Computed values

When the reaction HfCl4 → HfCl3* + Cl* at a full inhibitor layer of (dimethylamino)dimethyl(octyl)silane (bound by SiMe2(nOct)(NMe2) → SiC11H26N* + CH3*; 1.3 per nm²), less one molecule per cell, on W (110), bare (cell footprint 1.48 nm²) is calculated with r²SCAN+rVV10 (remark: not checked against measurements), the E$_{TS}$ relative to the separated reactants is -2.54 eV, the reaction barrier from the adsorbed state is 0.06 eV, the E$_{TS}$(inhibited) − E$_{TS}$(uninhibited), each at its best site is 0.48 eV and the final-state energy with products adsorbed, relative to reactants at infinite separation is -2.87 eV.